Computed values

TlBSe3 (Cc) | r2SCAN+rVV10 | net magnetic moment μ: 0.0 μ_B/atom
Co2AlGe2 (P-3m1) | r²SCAN | enthalpy of formation: -0.2 eV/atom
chalcopyrite MgSiP2 (I-42d) | diffusion Monte Carlo on cohesion (with LDA's fixed nodes, against r2SCAN) | diffusion Monte Carlo correction to the cohesive energy: -0.04 eV/atom
RbLaMg4As4 (C2/c) | r²SCAN | average volume per atom: 26 Å³ per atom